Simulation summary

## dirhodium trioxide (R-3c, rhombohedral), neutral vacancy on the O sublattice (V_{O}), 40-atom cell
HSEsol results
calculated maximum gap around the Fermi energy: 1.467 eV
calculated energy gap between occupied and unoccupied states: 1.467 eV
experiment: undoped Rh2O3 (Rh2O3-I, corundum, R-3c): optical gap = 1.22 eV (indirect, weak transition near 830 nm, reflectance)

## Ta3B2 (P4/mbm, tetragonal), (100) slab, 9.3 Å film
PBE results
vacuum work function: 4.2 eV

## OsRuB4 (Pmm2, orthorhombic)
r2SCAN results
atomic volume: 9 Å^3/atom

## LaCo3Ni2 (Cmmm, orthorhombic)
LDA results
magnetization M: 0.8 μB per atom